Computed values

Task: estimate the r2SCAN+rVV10 result for a (111)-oriented tetragonal Pd2 Sr1 Y1 surface [P4/mmm, tetragonal].
Answer: surface energy per unit area 1.08 J/m^2

Task: estimate the r2SCAN meta-GGA result for a (11-23)-oriented hexagonal B1 Fe4 Lu1 surface [P6/mmm, hexagonal].
Answer: surface energy per unit area 2.47 J/m^2

Task: estimate the r2SCAN+rVV10 result for a (10-2)-oriented monoclinic In2 Te6 Zn3 surface [C2, monoclinic].
Answer: surface energy per unit area 0.46 J/m^2

Task: estimate the r2SCAN meta-GGA result for a (010)-oriented monoclinic N1 Sc6 Zr2 surface [C2/c, monoclinic].
Answer: surface energy per unit area 1.23 J/m^2

Task: estimate the r2SCAN meta-GGA result for a (332)-oriented tetragonal Si1 Zn1 Zr4 surface [P4/mcc, tetragonal].
Answer: surface energy per unit area 1.91 J/m^2

Q: What does r2SCAN meta-GGA give for a (001)-oriented orthorhombic Ag1 Cu2 Pd2 Y1 surface [Imm2, orthorhombic]?
A: The surface energy per unit area is 1.53 J/m^2.

Q: What does r2SCAN meta-GGA give for a (001)-oriented monoclinic Ca1 O3 Te1 surface [P21, monoclinic]?
A: The surface energy per unit area is 0.36 J/m^2.

Task: estimate the r2SCAN+rVV10 result for a (301)-oriented tetragonal Hg1 Rb2 Sn1 Te4 surface [I-42m, tetragonal].
Answer: surface energy per unit area 0.37 J/m^2